{"formula": "InSbSTe2", "sg": "R3m", "xc": "r2SCAN+rVV10", "remark": "without LO-TO splitting", "top optical phonon [cm-1]": 204}
{"formula": "TiHfN", "sg": "Pmn21", "xc": "DFT (PBEsol)", "volume [Å³/atom]": 13.6}